DFT results

trigonal titanium molybdenum nitride (TiMo3N4) in P3m1 | r2SCAN | unit-cell parameter a: 2.848 Å | c-axis length: 22.54 Å
tetragonal Cu2ZnGeTe4 in I-42m, Cu-site Ir, 1 out of 8 | r2SCAN | unit-cell parameter a: 6.048 Å | c-axis length: 11.98 Å | doped-site bond distance d_avg, averaged over the 4 nearest neighbours: 2.540 Å | relative variation of the volume per atom: 0.636 %
In2Al2AsSb3 in P1 | r2SCAN | unit-cell parameter a: 4.402 Å | b lattice parameter: 7.647 Å | c-axis length: 7.658 Å
tetragonal Ag2Cu3 intermetallic in P4_2/m, Cu-site Cd (next to 6 Ag and 6 Cu), 1 out of 18 | PBEsol | unit-cell parameter a: 5.991 Å | c-axis length: 3.843 Å | doped-site bond distance d_avg, averaged over the 12 nearest neighbours: 2.759 Å | relative variation of the volume per atom: 2.000 %